DFT results

r2SCAN gives a neutral Cu interstitial in CsCuZnSe2 [Cmme] (30-atom cell, from the pure elements) an E<sub>f</sub> of 1.99 eV. GW (G₀W₀@HSE06) gives Pb substituting for Bi (8-fold site) in Bi3O4Br [P4/mmm] (1 in 12) a computed occupied-unoccupied gap of 1.427 eV. r2SCAN gives Au3Cu5 [Cmmm] a unit-cell parameter a of 7.457 Å, a cell length b of 7.729 Å, a unit-cell parameter c of 3.846 Å, a mass density of 13.62 g/cm3, a nearest-neighbor distance averaged over all atoms of 2.639 Å and an Au–neighbour distance averaged over the 12 closest atoms of 2.706 Å. r2SCAN+rVV10 predicts that Ca<sub>3</sub>NiAl<sub>3</sub>Si<sub>2</sub>(10-10) surface [P-62m] (5.9 Å thick) has a surface energy γ of 1.37 J/m^2. HSE06 gives the (001) surface of WCr [P4/nmm] (6.0 Å film) a work function Φ of 4.53 eV. HSE06 predicts that SrY<sub>3</sub>In<sub>2</sub>(1 1 0) surface [Pmc2<sub>1</sub>] (14.0 Å thick) has an average DOS within approximately ±0.2 eV of the Fermi level of 0.636 states/eV per atom. PBEsol gives a neutral missing Ru atom (v<sub>Ru</sub>) in TaRuGe [P-6m2] (calculated in a cell of 36 atoms) an average DOS within approximately ±0.4 eV of the Fermi level of 0.559 states/eV per atom. HSE06 gives Sn<sub>6</sub>SiO<sub>8</sub> [I-4m2] a computed largest spacing between adjacent energy levels near the Fermi level of 2.252 eV and a computed occupied-unoccupied gap of 2.252 eV. SevenNet-0 (machine-learned potential) predicts that a neutral Mg vacancy in Ba3MgAg3 [P-1] (28-atom cell, from the pure elements) has an E<sub>f</sub> of 0.52 eV. PBEsol predicts that a neutral missing Si atom (v<sub>Si</sub>) (next to 1 Mo, 5 Si and 4 W) in ordered W<sub>0.5</sub>Mo<sub>0.5</sub>Ge<sub>0.5</sub>Si<sub>1.5</sub> [P4/mmm] (48-atom supercell, elemental reference states) has an E<sub>f</sub> of 2.93 eV. HISS+SOC gives BaScTe<sub>3</sub> [C2/m] a computed lowest direct band-gap energy E<sub>dir</sub> of 1.848 eV and a hole conductivity effective mass (directional harmonic mean) of 0.939 m0. r2SCAN gives the (100) surface of MnCo5Zn2 [I4/mmm] (4.0 Å film) an average DOS within approximately ±0.2 eV of the Fermi level of 0.559 states/eV per atom, a spin polarization near E<sub>F</sub> of -38.04 % and a maximum spin magnetic moment on a single atom of 4.136 μ_B. PET-OMAD-S (machine-learned potential) gives BeZnS<sub>2</sub> [Pna2<sub>1</sub>] an average volume per atom of 16.5 Å³/atom. r2SCAN predicts that Nb replacing Ti (Nb<sub>Ti</sub>) in TiMoSi<sub>3</sub>C<sub>5</sub> [P3m1] (1 in every 4 substituted) has an average DOS within approximately ±0.4 eV of the Fermi level of 0.346 states/eV per atom. PBEsol predicts that the (111) surface of Mn3Pt [Pm-3m] (4.1 Å film) has an average DOS within approximately ±0.2 eV of the Fermi level of 1.530 states/eV per atom and a maximum spin magnetic moment on a single atom of 0.000 μ_B. mBEEF predicts that MgVO<sub>3</sub> [Cmcm] has a computed largest spacing between adjacent energy levels near the Fermi level of 1.879 eV and a computed occupied-unoccupied gap of 1.763 eV.